Compound & System & Theory & Shortest bond length Mg-O [Å] & Longest bond length Mg-O [Å] & Bond length Mg-F (to the adsorbate) [Å] \\
\hline
MgO(100) (clean surface) & surface Mg atom (bonded to 5 O, and to F of the adsorbate; level with the adsorbate-free surface's top heavy atom; one of 2 alike) beside intact adsorbed BF3, coverage 0.71 × 10¹⁴ cm⁻² & r2SCAN+rVV10 & 2.01 & 2.25 & 2.06 \\